TiNbRu2Al4 in P-4m2
functional: revPBE
volume: 15.3 A^3/atom

iridium oxide (IrO2), free-standing 2D crystal
functional: r2SCAN+D3(BJ)
work function φ: 6.66 eV

SnSb2Te4, free-standing 2D crystal, bilayer, parallel stacking, Te over Te
functional: DFT-LDA
CBM depth below vacuum: 4.64 eV

WSSe, free-standing 2D crystal, two stacked monolayers, same orientation, sulfur over hollow sites
functional: DFT-LDA
remark: doubtful
ionization potential: 4.54 eV

ordered SiTe0.5S1.5 in C2
functional: GGA-PBE
ΔE_f: -0.46 eV atom⁻¹

NbTaLiKO6 in R3, (2+2) SL
functional: SevenNet-l3i5 (machine-learned potential)
ΔE_f: -2.53 eV atom⁻¹

NaAgAu2O2 in Cmme, 2 + 2 superlattice
functional: GGA-PBEsol
D_calc: 8.644 g/cm3
mean nearest-neighbour distance: 2.042 Å
unit cell dimension a: 6.639 Å
unit-cell parameter b: 7.529 Å
length of lattice vector c: 17.12 Å
avg. distance from Ag to its 2 NNs: 2.107 Å

BiMg2Li2As in P4mm, (1+1) SL
functional: PET-OMat-S (machine-learned potential)
bulk modulus B: 41 GPa